First-principles data

Formula & Symmetry & Theory & Remark & Result \\
\hline
Fe$_{11}$VLa & Imm2 & r2SCAN & - & field gradient Vzz (La) 9.48 ×10²¹ V/m²; field gradient's asymmetry (La) 0.40; quadrupole coupling size (La) 47.2 MHz; highest NQR line (La) 9.95 MHz; field gradient Vzz (V) -2.42 ×10²¹ V/m²; field gradient's asymmetry (V) 0.63 \\
IrBiP & P21/c & r2SCAN & - & energy of formation -0.44 eV per atom \\
PuTlO$_{4}$ & P2$_{1}$/c & r2SCAN shifted to the HSE06 gap & - & refractive index at long wavelengths 2.28; electronic permittivity 5.20; refractive index at 589 nm 2.42; birefringence at long wavelengths 0.184; birefringence at 589 nm 0.203; Abbe number 11 \\
Zn$_{2}$NiV & P4/mmm & r2SCAN & - & colour CIELAB (L*) 79; colour CIELAB (a*) 1; colour CIELAB (b*) -1; colour CIELAB (C*) 2 \\
Zn$_{3}$MgBa$_{2}$Si$_{4}$ & P-4m2 & r2SCAN & - & computed band gap 0.00 eV \\
WMn$_{2}$O$_{5}$ & C2/c & r2SCAN+U & - & mean spins with what they induce (Mn) 5 μB \\
C18H28Br2 & P-1 & r2SCAN+rVV10 & - & gap slope with pressure -52.1 meV/GPa; computed gap slope with log volume 0.60 eV; computed least direct gap slope with log volume 0.66 eV; hydrostatic bulk modulus 11.6 GPa \\
CePd2Sn4 & Cmcm & r2SCAN & - & site moments (Ce) 1.04 μB \\
C$_{18}$H$_{16}$N$_{2}$O & P-1 & r2SCAN+rVV10 & - & field gradient Vzz (O) -16.8 ×10²¹ V/m²; field gradient's asymmetry (O) 0.11; quadrupole coupling size (O) 10.4 MHz; highest NQR line (O) 3.11 MHz \\
Gd$_{2}$CI$_{2}$ & P-3m1 & r2SCAN+rVV10 & - & sizes of spin moments (with spin-orbit coupling, Gd) 6.95 μB \\
Sr2Cu(PO4)2 & C2/m & r2SCAN shifted to the HSE06 gap & - & refractive index at 589 nm (at 11° from c) 1.59; refractive index at 589 nm (at 28° from a) 1.66; refractive index at 589 nm (along b) 1.69 \\
SrZn2O3 & Immm & r2SCAN & - & field gradient Vzz (Sr) 1.57 ×10²¹ V/m²; field gradient's asymmetry (Sr) 0.02; quadrupole coupling size (Sr) 11.5 MHz; highest NQR line (Sr) 1.92 MHz; field gradient Vzz (Zn) -2.78 ×10²¹ V/m²; field gradient's asymmetry (Zn) 0.65 \\
FeCr2Ti3(PO4)6 & P1 & r2SCAN+U & - & elastic constant (C44) 57.2 GPa; elastic constant (C55) 53.3 GPa; elastic constant (C66) 54.7 GPa; elastic constant (C14) -2.3 GPa; elastic constant (C15) 12.8 GPa; elastic constant (C16) -1.8 GPa \\
Ag$_{5}$PdY$_{6}$ & Cmmm & r2SCAN & - & states at the Fermi level 0.57 per eV per atom \\
Ca$_{3}$Sr$_{5}$Te$_{8}$ & R-3m & r2SCAN+rVV10 & - & energy above hull 9 meV/atom; cohesive energy 4.26 eV/atom; density 4.67 g/cm³; formation energy with spin-orbit coupling -1.980 eV/atom \\
Y$_{7}$La$_{3}$ & C2/m & r2SCAN & - & nearest neighbours (Y–Y) 3.31 Å; nearest neighbours (La–Y) 3.45 Å \\
Ga$_{2}$Pd$_{3}$Ca & P6/mmm & r2SCAN & - & quadrupole coupling size (Pd) 98.9 MHz; highest NQR line (Pd) 29.6 MHz; field gradient Vzz (Ga) -7.88 ×10²¹ V/m²; field gradient's asymmetry (Ga) 0.00; quadrupole coupling size (Ga) 32.6 MHz; highest NQR line (Ga) 16.3 MHz \\
Np$_{2}$SrCs$_{3}$O$_{9}$ & P-3m1 & HSE06 & - & sizes of the largest moments within atomic spheres (Np) 1.00 μB \\
CoPmLi$_{2}$H$_{8}$ & P-3m1 & r2SCAN & - & nearest neighbours (Co–H) 1.51 Å; nearest neighbours (Li–H) 2.00 Å; nearest neighbours (Pm–H) 2.41 Å \\
NbBi$_{2}$AgO$_{6}$ & P2$_{1}$/c & HSE06 & - & computed least direct gap 3.59 eV; computed band gap with spin-orbit coupling 2.92 eV; computed least direct gap with spin-orbit coupling 3.31 eV \\
AlPt$_{9}$Nb$_{2}$ & P4/mmm & r2SCAN & - & mean Bader basin volume (Nb) 11.6 Å³; mean Bader basin volume (Pt) 17.3 Å³; mean Bader basin volume (Al) 5.9 Å³ \\
TlNaS$_{2}$ & R-3m & r2SCAN & - & hole mass (in the ab plane) 1.2 m_e; hole mass (along c) 4.6 m_e \\
Li$_{4}$Br$_{3}$Cl & Pmn2$_{1}$ & r2SCAN & - & energy of formation -1.82 eV per atom \\
TbOAt & P4/nmm & HSE06 & 4f levels left out & computed band gap 3.69 eV \\
Sr3Pd2Al4 & C2/m & r2SCAN & metallic, and in good metals electrons carry most of the heat & bulk over shear modulus 2.23; longitudinal sound speed 4.30 km/s; transverse sound speed 2.28 km/s; mean sound speed 2.55 km/s; Debye temperature 257 K; minimum lattice thermal conductivity 0.57 W/(m K) \\
SnZn$_{3}$Sc$_{2}$ & Fmmm & r2SCAN & - & energy of formation -0.46 eV per atom \\
MnBiO$_{4}$ & Cmmm & r2SCAN+U & - & net moment 0.00 μB per atom \\
AgYCaTe$_{3}$ & P2$_{1}$/m & r2SCAN+rVV10 & - & energy of formation -1.36 eV per atom \\
Np$_{2}$CdCs$_{2}$Se$_{6}$ & C2/m & r2SCAN+rVV10 & - & electron density of states mass 13 m_e; effective density of conduction states at 300 K 1.2e+21 per cm³; distance to the next conduction band of its spin 0.00 eV; hole mass 3.2 m_e; hole density of states mass 6.0 m_e; effective density of valence states at 300 K 3.6e+20 per cm³ \\
K3PmHo2Se6 & C2/m & r2SCAN+rVV10 shifted to the HSE06 gap & - & refractive index at 589 nm (perpendicular to the ab plane) 2.31; refractive index at 589 nm (along b) 2.49; refractive index at 589 nm (along a) 2.49 \\
CsMoO$_{8}$P$_{2}$ & P2$_{1}$/c & r2SCAN+U & - & electrons per atom (filled shells, O 2p) 5.0; band centre from the valence band top (filled shells, O 2p) -3.73 eV \\
PrZr$_{2}$F$_{11}$ & Ibam & r2SCAN & - & distance to the next valence band 0.00 eV \\